Task: estimate the r2SCAN result for Ga$_{7}$B$_{3}$ (R$\bar{3}$m, #166).
Answer: magnetization M 0.00 μB/atom

Task: estimate the r2SCAN result for YPdGe (Imm2).
Answer: magnetization M 0.00 μB/atom

Task: estimate the r2SCAN result for Be$_{16}$Pd$_{14}$CoFe (Fm$\bar{3}$m, #225).
Answer: magnetization M 0.00 μB/atom

Q: What does r2SCAN give for Cd$_{2}$CaBr$_{6}$ (P$\bar{3}$1m, #162)?
A: The magnetization M is 0.00 μB/atom.

Q: What does r2SCAN+rVV10 give for V3As2Se3 (Pm) (remark: the magnetic order is undecided)?
A: The magnetization M is 0.03 μB/atom.

Task: estimate the r2SCAN+rVV10 result for TiPb$_{2}$O$_{5}$ (Aea2, #41).
Answer: magnetization M 0.00 μB/atom

Task: estimate the r2SCAN result for Pd$_{3}$Mn$_{2}$S$_{6}$ (Im$\bar{3}$m, #229).
Answer: magnetization M 0.73 μB/atom

Q: What does r2SCAN give for CuPdMo$_{2}$ (P4mm, #99)?
A: The magnetization M is 0.00 μB/atom.

Task: estimate the r2SCAN result for TaTi$_{2}$Cu$_{3}$O$_{8}$ (P2/m, #10).
Answer: magnetization M 0.00 μB/atom

Task: estimate the r2SCAN+rVV10 result for BAsO$_{3}$ (P$\bar{1}$, #2).
Answer: magnetization M 0.00 μB/atom

Task: estimate the r2SCAN result for ScInF6 (R-3).
Answer: magnetization M 0.00 μB/atom

Task: estimate the r2SCAN result for AlIrZrMg (F$\bar{4}$3m, #216).
Answer: magnetization M 0.00 μB/atom

Task: estimate the r2SCAN+U result for Cu8Fe4Sc4Sn2O21 (P1) (remark: the magnetic order is undecided).
Answer: magnetization M 0.00 μB/atom

Task: estimate the r2SCAN+U result for Cu3BeFe8O16 (C2).
Answer: magnetization M 0.00 μB/atom

Q: What does r2SCAN+rVV10 give for TiPb$_{2}$O$_{6}$ (P6$_{3}$/mmc, #194)?
A: The magnetization M is 0.00 μB/atom.

Q: What does r2SCAN give for AgScMoO5 (Pnma)?
A: The magnetization M is 0.00 μB/atom.